Computed values

| crystal | space group | functional | remark | formation energy [eV per atom] |
|---|---|---|---|---|
| AgNiCu$_{2}$ | P4mm, No. 99 | DFT (PBEsol) | - | 0.11 |
| MnCoB$_{2}$ | P2$_{1}$/m, No. 11 | PW91 | doubtful: it includes the strain energy of another functional's geometry | -0.39 |